First-principles data

LDA run on Zn-substituted m-phase Hf₀.₅Zr₀.₅O₂ (P21/c) with a Zn cation fraction of 3.12% and a compensating O-vacancy fraction of 1.56%, εxx = εyy = 0% referred to the polar phase's (001) plane, this phase's own lowest-energy orientation, one SQS realization, Zr₁₆Hf₁₅ZnO₆₃ (remark: not checked against measurements) finished: shortest edge of the pseudocubic cell = 4.995 Å, middle edge of the pseudocubic cell = 5.190 Å, longest edge of the pseudocubic cell = 5.227 Å
r2SCAN+rVV10 run on polar orthorhombic (Pca21) ZrO₂ with Mg on 3.12% of the cation sites and compensating vacancies on 1.56% of the O sites, εxx = εyy = +3% referred to the polar phase's (001) plane, this phase's own lowest-energy orientation, one SQS realization, Zr₃₁MgO₆₃ (remark: not checked against measurements) finished: shortest edge of the pseudocubic cell = 4.972 Å, middle edge of the pseudocubic cell = 5.210 Å, longest edge of the pseudocubic cell = 5.419 Å
r²SCAN run on monoclinic (P21/c) Hf0.5Zr0.5O2 with Sb on 18.8% of the cation sites and compensating vacancies on 4.69% of the O sites, stress-free, one quasi-random Hf13Zr13Sb6O61 cell (remark: not checked against measurements) finished: shortest edge of the pseudocubic cell = 5.176 Å, middle edge of the pseudocubic cell = 5.219 Å, longest edge of the pseudocubic cell = 5.416 Å
r²SCAN run on ZrO₂ + 3.12 at.% Co (cation basis), orthorhombic Pbca, antipolar, with 1.56% of O sites empty to balance the dopant charge, unstressed, disorder represented by a single Zr₃₁CoO₆₃ quasirandom cell (remark: not checked against measurements) finished: shortest edge of the pseudocubic cell = 5.042 Å, middle edge of the pseudocubic cell = 5.107 Å, longest edge of the pseudocubic cell = 5.262 Å